DFT results

Q: What does optB88-vdW//r²SCAN+rVV10 give for the reaction [C5H4N]* + Mo(cht)(CO)3 → [C5H4N]Mo(cht)(CO)2* + CO (Mo(cht)(CO)3 = tricarbonyl(cycloheptatriene)molybdenum) at a full inhibitor layer of pyridine (bound by pyridine → C5H4N* + ½ H2; 4.5 per nm²), less one molecule per cell, on bare TiN(100) slab (simulation cell cross-section 1.78 nm²) (remark: not checked against measurements; a spectator ligand has slipped on or left its metal; its electronic state is in doubt)?
A: The activation energy Ea referenced to the adsorbed state is 2.81 eV.